Calculated properties

| Crystal | Symmetry | Case | Method | Remark | Electron affinity [eV] |
|---|---|---|---|---|---|
| Sn₄S₅Se₃ | No. 6 | 2D slab, 2-layer | LAK | doubtful | 5.0 |